DFT results

Q: What does HSEsol give for the RbLiPbCl$_{6}$ (11$\bar{2}$0) surface (P312, trigonal) (6.6 Å film)?
A: The computed VBM–CBM gap is 3.06 eV.

Task: estimate the evGW0@r²SCAN result for CsRbCaH4 (Cmcm).
Answer: computed VBM–CBM gap 6.10 eV

Q: What does OFR2 give for BaNi$_{2}$P$_{4}$ (I4/mmm, tetragonal)?
A: The computed VBM–CBM gap is 0.00 eV.

Q: What does r²SCAN+D3(BJ)-ATM give for the Ti$_{3}$Mo$_{5}$ (0 1 0) surface (C2/m, monoclinic) (9.0 Å film)?
A: The computed VBM–CBM gap is 0.00 eV.

Q: What does optB88-vdW give for the (010) surface of Fe4Co (Fmmm) (7.9 Å film)?
A: The computed VBM–CBM gap is 0.00 eV.

Q: What does mBJ give for dehydroxylated pyrophyllite (Al2Si4O11) (P-1)?
A: The computed VBM–CBM gap is 6.82 eV.

Task: estimate the PBEsol result for Ni$_{3}$CuAl$_{2}$ (Cmmm, orthorhombic).
Answer: computed VBM–CBM gap 0.00 eV

Task: estimate the r2SCAN result for Ti$_{5}$Pt$_{3}$ (Cmmm, orthorhombic).
Answer: computed VBM–CBM gap 0.00 eV

Q: What does MVS give for Ba2MgSn6 (P-3m1)?
A: The computed VBM–CBM gap is 0.00 eV.

Task: estimate the HISS+SOC result for the (010) surface of Ga3Al2PAs4 (Cm) (6.0 Å film).
Answer: computed VBM–CBM gap 1.16 eV

Task: estimate the r2SCAN result for the (010) surface of Hf3Rh2CuGaAl2 (Amm2) (6.2 Å film).
Answer: computed VBM–CBM gap 0.00 eV

Q: What does HSE06 give for the (100) surface of Sc5AsSe5 (C2/m) (11.4 Å film)?
A: The computed VBM–CBM gap is 0.00 eV.